AM05 predicts that alpha-Sn (#227) (at 3 GPa) (remark: doubtful) has a D(E) averaged from about 0.2 eV below to about 0.2 eV above EF of 0.056 states/eV per atom.
LAK gives BiRu3Hf3As2 (#143) a D(E) averaged from about 0.2 eV below to about 0.2 eV above EF of 0.422 states/eV per atom.
PBE+D3(BJ) predicts that ordered Cu2Sb0.5As0.5 (#99) (+2.25% biaxial strain in the (001) plane) has a D(E) averaged from about 0.2 eV below to about 0.2 eV above EF of 0.342 states/eV per atom.
r2SCAN meta-GGA gives PdIrMn6 (#187) (-1.6% uniaxial strain along [0001]) a D(E) averaged from about 0.2 eV below to about 0.2 eV above EF of 0.728 states/eV per atom.
GGA-PBEsol gives WP (#187) a D(E) averaged from about 0.2 eV below to about 0.2 eV above EF of 0.379 states/eV per atom, a Fermi velocity averaged over the Fermi surface of 6.872 10⁵ m/s, a modulus of rigidity (Hill average) of 152.3 GPa, a polycrystalline Young's modulus (Hill) of 382.2 GPa, a C11 of 394.3 GPa and a C12 of 145.3 GPa.
GGA-PBEsol predicts that CaCu5-type Ni5La (#191) has a D(E) averaged from about 0.2 eV below to about 0.2 eV above EF of 1.060 states/eV per atom, a spin polarization P close to the Fermi level of -22.22 % and a maximum site-projected spin moment of 0.315 Bohr magnetons.
GGA-PBE gives Ni5PtFe2 (#123) (-0.5% uniaxial strain along [001]) a D(E) averaged from about 0.2 eV below to about 0.2 eV above EF of 0.740 states/eV per atom, a spin polarization P close to the Fermi level of -60.33 % and a maximum site-projected spin moment of 3.025 Bohr magnetons.
DFT-LDA gives Nb2CN (#166) (+2.4% biaxial strain in the (0001) plane) a D(E) averaged from about 0.2 eV below to about 0.2 eV above EF of 0.443 states/eV per atom, a strain energy per atom of 18.75 meV atom⁻¹ and an average in-plane normal stress (+ tensile, − compressive) of 12.03 GPa.
DFT-LDA predicts that TaTiGe2Si2 (#5) has a D(E) averaged from about 0.2 eV below to about 0.2 eV above EF of 0.285 states/eV per atom.
r2SCAN meta-GGA gives WAlCO (#156) (on the lattice of AlWCN) a D(E) averaged from about 0.2 eV below to about 0.2 eV above EF of 0.515 states/eV per atom and a Fermi velocity averaged over the Fermi surface of 2.593 10⁵ m/s.
DFT-LDA gives W2NbC2N (#156) (+1% biaxial strain in the (0001) plane) a D(E) averaged from about 0.2 eV below to about 0.2 eV above EF of 0.230 states/eV per atom, a strain energy per atom of 5.299 meV atom⁻¹ and an average in-plane normal stress (+ tensile, − compressive) of 8.313 GPa.
rev-vdW-DF2 predicts that RuNi2Co3 (#164) has a D(E) averaged from about 0.2 eV below to about 0.2 eV above EF of 1.327 states/eV per atom, a spin polarization P close to the Fermi level of -44.59 % and a maximum site-projected spin moment of 1.658 Bohr magnetons.
r2SCAN meta-GGA gives Ag3In3BiSb (Pm) a D(E) averaged from about 0.2 eV below to about 0.2 eV above EF of 0.406 states/eV per atom.
r2SCAN meta-GGA gives NiRu5 (#187) a D(E) averaged from about 0.2 eV below to about 0.2 eV above EF of 0.896 states/eV per atom.
GGA-PBE predicts that ZrHf2N2 (#166) (+2.4% biaxial strain in the (10-10) plane, other dimensions held) has a D(E) averaged from about 0.2 eV below to about 0.2 eV above EF of 0.401 states/eV per atom, a strain energy per atom of 23.83 meV atom⁻¹ and an average in-plane normal stress (+ tensile, − compressive) of 10.71 GPa.
GGA-PBE gives Ta2VC3 (P-6) a D(E) averaged from about 0.2 eV below to about 0.2 eV above EF of 0.470 states/eV per atom.
LDA+SOC gives η-AuSn4 (Ccce) (+1% biaxial strain in the (001) plane) a D(E) averaged from about 0.2 eV below to about 0.2 eV above EF of 0.468 states/eV per atom.
GGA-PBEsol predicts that NbTi5 (#25) (-2% biaxial strain in the (001) plane) has a D(E) averaged from about 0.2 eV below to about 0.2 eV above EF of 1.170 states/eV per atom, a strain energy per atom of 11.51 meV atom⁻¹ and an average in-plane normal stress (+ tensile, − compressive) of -4.970 GPa.
GGA-PBE predicts that rutile NbO2 has a D(E) averaged from about 0.2 eV below to about 0.2 eV above EF of 0.520 states/eV per atom.
GGA-PBEsol predicts that VLiNBr (#187) has a D(E) averaged from about 0.2 eV below to about 0.2 eV above EF of 0.457 states/eV per atom, a spin polarization P close to the Fermi level of -9.54 % and a maximum site-projected spin moment of 0.745 Bohr magnetons.
r2SCAN meta-GGA predicts that HfSi4CGe4 (R3m) has a D(E) averaged from about 0.2 eV below to about 0.2 eV above EF of 0.442 states/eV per atom.
r2SCAN meta-GGA predicts that TaGeSi (#123) (on the lattice of WGeSi) has a D(E) averaged from about 0.2 eV below to about 0.2 eV above EF of 0.233 states/eV per atom.
GGA-PBEsol gives Fe4HfY (#216) (no spin) a D(E) averaged from about 0.2 eV below to about 0.2 eV above EF of 1.764 states/eV per atom and an E − EFM (reference started ferromagnetic) of 154.5 meV per Fe atom.
DFT-LDA predicts that Ni4SiGe3 (Pm) (-0.8% biaxial strain in the (100) plane) has a D(E) averaged from about 0.2 eV below to about 0.2 eV above EF of 0.284 states/eV per atom, a strain energy per atom of 0.810 meV atom⁻¹ and an average in-plane normal stress (+ tensile, − compressive) of -1.379 GPa.
MS2 gives an isolated sheet of ReMoS4 a D(E) averaged from about 0.2 eV below to about 0.2 eV above EF of 0.600 states/eV per atom.
PBE+D3(BJ) gives ReSnS2Se2 (P3m1) (at 1.5 GPa) a D(E) averaged from about 0.2 eV below to about 0.2 eV above EF of 0.469 states/eV per atom.
r2SCAN meta-GGA gives PtCo4Fe5 (#123) a D(E) averaged from about 0.2 eV below to about 0.2 eV above EF of 0.463 states/eV per atom, a spin polarization P close to the Fermi level of -44.40 % and a maximum site-projected spin moment of 3.187 Bohr magnetons.
DFT-LDA gives rock-salt SiC (Fm-3m) a D(E) averaged from about 0.2 eV below to about 0.2 eV above EF of 0.141 states/eV per atom and an energy difference ΔE with respect to the Pmma phase of 224.8 meV atom⁻¹.
GGA-PBE gives ordered Sr0.5Ca0.5RuO3 (#121) (+2.4% biaxial strain in the (001) plane) a D(E) averaged from about 0.2 eV below to about 0.2 eV above EF of 0.803 states/eV per atom, a strain energy per atom of 8.806 meV atom⁻¹ and an average in-plane normal stress (+ tensile, − compressive) of 0.681 GPa.
GGA-PBEsol gives NiCoFe2 (#123) (+1% biaxial strain in the (001) plane, other dimensions held) a D(E) averaged from about 0.2 eV below to about 0.2 eV above EF of 1.240 states/eV per atom, a spin polarization P close to the Fermi level of -73.02 % and a maximum site-projected spin moment of 2.826 Bohr magnetons.
PBE+D3 gives Mg (Im-3m) a D(E) averaged from about 0.2 eV below to about 0.2 eV above EF of 0.371 states/eV per atom and a Fermi velocity averaged over the Fermi surface of 12.73 10⁵ m/s.
DFT-LDA predicts that Cr2WTiC2 (#99) has a D(E) averaged from about 0.2 eV below to about 0.2 eV above EF of 0.608 states/eV per atom.